rev-vdW-DF2 gives Hf(cyclo[CCHCHCHCH])Cl3 adsorbed on Si-terminated HfSi(210) (axes b < c < a) a shortest Hf–Si bond length between adsorbate and surface of 2.56 Å, a nearest-neighbour distance from adsorbate Hf to surface Hf of 3.14 Å, a shortest C–Si bond length between adsorbate and surface of 1.99 Å, a shortest C–Hf bond length between adsorbate and surface of 2.50 Å, a shortest H–Hf bond length between adsorbate and surface of 2.30 Å and a shortest Cl–Hf bond length between adsorbate and surface of 2.62 Å.
r2SCAN+rVV10 gives HfCp(NMe2)3 adsorbed on bare C54-TiSi2(001) (not dissociated, surface concentration 0.64E14 cm-2) (remark: partly dissociated, with a bond stretched by over 18%; the thin slab distorts; the surface is metastable, as it has a lower form) a shortest bond from adsorbate Hf to surface Si of 2.78 Å, a shortest bond from adsorbate C to surface Ti of 2.43 Å, a shortest bond from adsorbate N to surface Ti of 2.19 Å, a maximum change in Hf–C bond length upon adsorption of 1.521 Å, a maximum change in Hf–N bond length upon adsorption of 0.252 Å and a maximum change in C–N bond length upon adsorption of 0.036 Å.